According to r²SCAN+rVV10, the band of the symmetric B-H stretch of BH2 bonded to Si (one mode per cell) at the reacting site after the step BH3(g) → BH2* + H* (at an adatom and the nearest rest atom (bare Si and bare Si)) on clean Si(111)-2×2 with adatoms (in-plane cell area of 1.5 nm²) (remark: the product may have lower forms) has a harmonic vibrational wavenumber ν̃ of 2557 1/cm, an anharmonic wavenumber ν̃_anh (Morse approximation) of 2457 1/cm and a harmonic frequency ω of the deuterated analog (D for H) of 1851 1/cm.
According to r²SCAN+rVV10, the band of the torsion of OH bonded to Hf (one mode per cell) at the reacting site before the step O-H* + HfBr4 → O-HfBr3* + HBr on hydroxylated ($\bar{1}$11) surface of monoclinic HfO$_{2}$ with 2.3 terminal OH/nm² and 2.3 bridging OH/nm² (in-plane cell area of 1.3 nm²) (remark: such values missed their lab check in r2SCAN+rVV10) has a harmonic vibrational wavenumber ν̃ of 534 1/cm and a harmonic frequency ω of the deuterated analog (D for H) of 403 1/cm.
At the r²SCAN+rVV10 level, the band of the symmetric C-H stretch of CH3 bonded to N (4 modes per cell) at the reacting site before the step O-Hf(C5H5)(NMe2)2* → O-HfH(C5H5)(NMe2)* + MeN=CH2 (earlier: HfCp(NMe2)3 binds at O-H and loses NMe2 as HNMe2) on hydroxylated α-cristobalite SiO$_{2}$(101) (single silanols, 4.9 OH/nm²) (in-plane cell area of 1.6 nm²) (remark: such values missed their lab check in r2SCAN+rVV10) shows an intensity-weighted band center in the harmonic approximation of 2950 1/cm, an anharmonic wavenumber ν̃_anh (Morse approximation) of 2819 1/cm and a harmonic frequency ω of the deuterated analog (D for H) of 2120 1/cm.
According to r²SCAN, phosphorus on the silicon site next to carbon on the nitrogen site (P$_{\mathrm{Si}}$–C$_{\mathrm{N}}$) in beta-silicon nitride (charge 0, C1 symmetry, local vibrational mode: the 2nd highest of 2, mostly of atoms other than the defect's P and C, in a phonon gap) (remark: its lab check passed, but had no case like this) has an ω$_{harm}$ of 822 1/cm and a mode wavenumber in the harmonic approximation (one N 1.69 Å from the defect's P labelled as ¹⁵N rather than ¹⁴N) of 807 1/cm.
According to ωB97X-D3(BJ), gaseous CoS2⁺ (quintet, rearranged, cation of: cobalt disulfide) (remark: a ground state's spin is unsure) has a harmonic vibrational frequency of mode 1 of 3 (ascending order) of 293 1/cm, a harmonic vibrational frequency of mode 2 of 3 (ascending order) of 314 1/cm and a harmonic vibrational frequency of mode 3 of 3 (ascending order) of 654 1/cm.
According to r²SCAN, silicon on the yttrium site (Si$_{\mathrm{Y}}$) in cubic yttrium oxide (No. 206) (charge -1, C1 symmetry, local vibrational mode: the 2nd highest of 3, mainly a stretch of O-Si) (remark: its lab check passed, but had no case like this) has an ω$_{harm}$ of 758 1/cm, a harmonic vibrational frequency with silicon-30 substituted for the defect's silicon-28 atom of 748 1/cm and a harmonic vibrational frequency with ¹⁸O substituted for ¹⁶O at an O site 1.70 Å from the defect Si atom of 737 1/cm.
According to RPBE at r²SCAN's lattice, As on N's site next to interstitial H in wurtzite GaN (P63mc) (charge +1, Cs symmetry, local vibrational mode: the 3rd highest of 4, a bend or wag of H across its bond to N) has a vibrational wavenumber in the harmonic approximation using a cell with 72 sites and a single k point of 781 1/cm.
At the rev-vdW-DF2 level, the band of the torsion of CH3 bonded to N (4 modes per cell) at the reacting site after the step Ge-H* + Hf(NEtMe)4 → Ge-Hf(NEtMe)3* + HNEtMe on H-saturated Ge(100)-2×1 (two H per dimer, one on each Ge) (in-plane cell area of 1.3 nm²) (remark: the product may have lower forms) shows an intensity-weighted band center in the harmonic approximation of 290 1/cm.
At the r²SCAN level, a hydrogen interstitial next to beryllium on the indium site (H$_{\mathrm{i}}$–Be$_{\mathrm{In}}$) in indium phosphide (charge 0, C3v symmetry, local vibrational mode: the 6th highest of 7 found about its light atoms, 2-fold degenerate, in a phonon gap) (remark: its lab check passed, but had no case like this; further local modes may be missing) shows an ω$_{harm}$ of 230 1/cm.
At the r²SCAN+rVV10 level, the band of the N-N stretch of NH bonded to Al and N (mixed with the skeletal bend at Al bonded to four N; one mode per cell) at the reacting site after the step N2H4(g) → N2H3* + H* (at two bonded surface atoms (bare Al and bare N)) on clean AlN(10-10) (in-plane cell area of 1.2 nm²) (remark: the product may have lower forms) shows a harmonic vibrational wavenumber ν̃ of 934 1/cm.
At the RPBE at r²SCAN's lattice level, an oxygen interstitial next to a fluorine interstitial (O$_{\mathrm{i}}$–F$_{\mathrm{i}}$) in 4H-silicon carbide (4H polytype, charge +1, Cs symmetry, local vibrational mode: the only one, mainly a stretch of C-O) shows an ω$_{harm}$ of 1145 1/cm.
At the r²SCAN level, an oxygen interstitial next to carbon on the aluminum site (O$_{\mathrm{i}}$–C$_{\mathrm{Al}}$) in corundum (alumina) (charge +2, C1 symmetry, local vibrational mode: the 5th highest of 5) (remark: its lab check passed, but had no case like this; may lie within the host's longitudinal optical band) shows an ω$_{harm}$ of 911 1/cm and a harmonic frequency ω with the defect oxygen atom labeled as ¹⁸O instead of ¹⁶O of 903 1/cm.